Calculated properties

- hexagonal GaN, W_Ga defect, total magnetization (μB): 0 for q = +3, 1 for q = +2: DD-r²SCAN (remark: such values missed their lab check) lattice relaxation energy in charge state +3, starting from the relaxed structure of charge state +2 0.68 eV, dimensionless Huang–Rhys coupling constant S for the defect relaxing in charge state +3 from its charge +2 geometry 13, effective phonon energy ħΩ in charge state +3, along the +3/+2 configuration coordinate 48 meV, lattice relaxation energy in charge state +2, starting from the relaxed structure of charge state +3 0.66 eV, dimensionless Huang–Rhys coupling constant S for the defect relaxing in charge state +2 from its charge +3 geometry 13, effective phonon energy ħΩ in charge state +2, along the +3/+2 configuration coordinate 47 meV
- 4H-SiC [P63mc], interstitial Pt, net spin 1 μB at charge +1 and 0 μB at charge 0: DD-r²SCAN (remark: such values missed their lab check) lattice relaxation energy in charge state +1, starting from the relaxed structure of charge state 0 0.45 eV, dimensionless Huang–Rhys coupling constant S for the defect relaxing in charge state +1 from its charge 0 geometry 15, effective phonon energy ħΩ in charge state +1, along the +1/0 configuration coordinate 25 meV, lattice relaxation energy in charge state 0, starting from the relaxed structure of charge state +1 0.73 eV, dimensionless Huang–Rhys coupling constant S for the defect relaxing in charge state 0 from its charge +1 geometry 16, effective phonon energy ħΩ in charge state 0, along the +1/0 configuration coordinate 43 meV
- C [Fd-3m], vacancy of C, net spin 1 μB at charge +1 and 0 μB at charge 0: DD-r²SCAN (remark: the spin is unsure; may be a broken-symmetry spin state; such values missed their lab check) lattice relaxation energy in charge state +1, starting from the relaxed structure of charge state 0 0.11 eV, dimensionless Huang–Rhys coupling constant S for the defect relaxing in charge state +1 from its charge 0 geometry 1.1, effective phonon energy ħΩ in charge state +1, along the +1/0 configuration coordinate 101 meV, lattice relaxation energy in charge state 0, starting from the relaxed structure of charge state +1 0.11 eV, dimensionless Huang–Rhys coupling constant S for the defect relaxing in charge state 0 from its charge +1 geometry 1.1, effective phonon energy ħΩ in charge state 0, along the +1/0 configuration coordinate 102 meV
- m-ZrO2, In_Zr defect, total magnetization (μB): 2 for q = +1, 1 for q = 0: DD-r²SCAN (remark: the same atoms are lower as another defect; from an extrapolated curve; such values missed their lab check) lattice relaxation energy in charge state +1, starting from the relaxed structure of charge state 0 1.12 eV, dimensionless Huang–Rhys coupling constant S for the defect relaxing in charge state +1 from its charge 0 geometry 29
- monoclinic HfO2 [P21/c], C on O's site, on the O site with 3 Hf neighbours at a mean 2.08 Å, net spin 1 μB at charge +5 and 0 μB at charge +4: DD-r²SCAN (remark: it has rearranged away from the named sites; one charge is never the lowest (negative U); such values missed their lab check) lattice relaxation energy in charge state +4, starting from the relaxed structure of charge state +5 3.15 eV
- β-Ga2O3 [#12], Hg_Ga defect, gallium site having 6 oxygen neighbours, mean distance 2.00 Å, excess of spin-up over spin-down worth 1 μB at charge 0 and 0 μB at charge -1: HSE06 (remark: such values missed their lab check) lattice relaxation energy in charge state 0, starting from the relaxed structure of charge state -1 0.92 eV, dimensionless Huang–Rhys coupling constant S for the defect relaxing in charge state 0 from its charge -1 geometry 29, effective phonon energy ħΩ in charge state 0, along the 0/-1 configuration coordinate 25 meV, lattice relaxation energy in charge state -1, starting from the relaxed structure of charge state 0 1.05 eV, dimensionless Huang–Rhys coupling constant S for the defect relaxing in charge state -1 from its charge 0 geometry 34, effective phonon energy ħΩ in charge state -1, along the 0/-1 configuration coordinate 24 meV
- c-Si, Se_Si defect, total magnetization (μB): 0 for q = +2, 1 for q = +1: DD-r²SCAN (remark: such values missed their lab check) lattice relaxation energy in charge state +2, starting from the relaxed structure of charge state +1 0.03 eV, dimensionless Huang–Rhys coupling constant S for the defect relaxing in charge state +2 from its charge +1 geometry 0.79, effective phonon energy ħΩ in charge state +2, along the +2/+1 configuration coordinate 37 meV, lattice relaxation energy in charge state +1, starting from the relaxed structure of charge state +2 0.03 eV, dimensionless Huang–Rhys coupling constant S for the defect relaxing in charge state +1 from its charge +2 geometry 0.79, effective phonon energy ħΩ in charge state +1, along the +2/+1 configuration coordinate 37 meV
- corundum (Al2O3), Sb_Al defect, total magnetization (μB): 0 for q = 0, 1 for q = -1: HSE06 (remark: from an extrapolated curve; such values missed their lab check) lattice relaxation energy in charge state -1, starting from the relaxed structure of charge state 0 1.92 eV, dimensionless Huang–Rhys coupling constant S for the defect relaxing in charge state -1 from its charge 0 geometry 61
- α-quartz SiO2 [#154], C_O–H_i complex, total magnetization (μB): 0 for q = +1, 1 for q = 0: HSE06 (remark: such values missed their lab check) lattice relaxation energy in charge state +1, starting from the relaxed structure of charge state 0 1.04 eV, dimensionless Huang–Rhys coupling constant S for the defect relaxing in charge state +1 from its charge 0 geometry 19, effective phonon energy ħΩ in charge state +1, along the +1/0 configuration coordinate 43 meV, lattice relaxation energy in charge state 0, starting from the relaxed structure of charge state +1 1.13 eV, dimensionless Huang–Rhys coupling constant S for the defect relaxing in charge state 0 from its charge +1 geometry 20, effective phonon energy ħΩ in charge state 0, along the +1/0 configuration coordinate 47 meV
- beta-Si3N4, H_i–O_i complex, total spin moment of 1 μB in the -2 charge state and 0 μB in the -3 charge state, with a metastable structure in the -3 charge state: r²SCAN (remark: one charge is never the lowest (negative U); the pair isn't bound at some charges; one charge would lose its carrier to a band; from an extrapolated curve; such values missed their lab check) lattice relaxation energy in charge state -3, starting from the relaxed structure of charge state -2 1.48 eV, dimensionless Huang–Rhys coupling constant S for the defect relaxing in charge state -3 from its charge -2 geometry 27
- zinc-blende Si0.5Ge0.5, Ni_Si defect, ordered alloy, total magnetic moment 1 μB for q = +1 and 2 μB for q = 0: r²SCAN (remark: the same atoms are lower as another defect; the spin is unsure; such values missed their lab check) lattice relaxation energy in charge state +1, starting from the relaxed structure of charge state 0 0.03 eV, dimensionless Huang–Rhys coupling constant S for the defect relaxing in charge state +1 from its charge 0 geometry 2.6, effective phonon energy ħΩ in charge state +1, along the +1/0 configuration coordinate 10 meV, lattice relaxation energy in charge state 0, starting from the relaxed structure of charge state +1 0.03 eV, dimensionless Huang–Rhys coupling constant S for the defect relaxing in charge state 0 from its charge +1 geometry 2.6, effective phonon energy ħΩ in charge state 0, along the +1/0 configuration coordinate 13 meV
- InGaZnO4 [#10], Rh_Ga defect, ordered-cation model, N↑ − N↓ equivalent to 1 μB at q = +1 and 2 μB at q = 0: HSE06 (remark: such values missed their lab check) lattice relaxation energy in charge state +1, starting from the relaxed structure of charge state 0 1.11 eV, dimensionless Huang–Rhys coupling constant S for the defect relaxing in charge state +1 from its charge 0 geometry 30, effective phonon energy ħΩ in charge state +1, along the +1/0 configuration coordinate 33 meV, lattice relaxation energy in charge state 0, starting from the relaxed structure of charge state +1 1.22 eV, dimensionless Huang–Rhys coupling constant S for the defect relaxing in charge state 0 from its charge +1 geometry 34, effective phonon energy ħΩ in charge state 0, along the +1/0 configuration coordinate 32 meV